Computed values

HISS gives In on Al's site near the interface of Al2O3 on As-terminated In0.5Ga0.5As(001) (0.4 Å deep in a-Al₂O₃ from interface 1 (top As-terminated (001) surface of In₀.₅Ga₀.₅As), 4-fold O-coordinated site) (remark: one site in one model; shallow levels aren't counted; includes a wider rearrangement of the stack) a thermodynamically stable charge state for EF at the In₀.₅Ga₀.₅As valence band maximum of 0.00 e and a stable charge state for the Fermi level at the In₀.₅Ga₀.₅As conduction band minimum of -2 e.